Calculated properties

aqueous species Ru(SO₄)₂(OH)(H₂O)₃²⁻, octahedral, doublet, ligand bound by 2 sulfuryl O; ligand, in any protonation state: sulfate by ωB97M-V/SMD//B3LYP-D4 with no outer waters => intrinsic atomic orbital (IAO) charge of the Ru atom 1.30 e, IAO ligand charge q(SO₄), mean per ligand -1.53 e, mean net charge per inner-sphere water molecule in the intrinsic atomic orbital basis 0.09 e, IAO partial charge of the OH ligand -0.51 e, most positive IAO partial charge among the hydrogen atoms 0.434 e, spin population ρs(Ru) 0.86